DFT results

Compound	Case	Functional	Remark	Reaction energy E_rxn, non-interacting separate adsorbates [eV]
the reaction CO2* → CO* + O* on Ru(0001) precovered with 9.8 CO per nm²	1.02 nm² cell	rev-vdW-DF2	not checked against measurements	-0.62
CH3CO* fragmentation step giving CH3* + CO* on an W(110) slab	-	r²SCAN+rVV10//rev-vdW-DF2	not checked against measurements	-0.08